LDA gives Ti4CN3 (space group R-3m) a DOS near EF (about ±0.4 eV) of 0.356 states/eV per atom.
PBE+D3 gives the neutral cadmium self-interstitial in ordered CdS0.5Se0.5 (space group R-3m) (28-atom cell) a DOS near EF (about ±0.4 eV) of 0.104 states/eV per atom.
PBE predicts that Ag3Pb3AuSb (space group Pmm2) has a DOS near EF (about ±0.4 eV) of 0.387 states/eV per atom.
LDA gives TiMoS2Te2 (space group P3m1) a DOS near EF (about ±0.4 eV) of 0.454 states/eV per atom.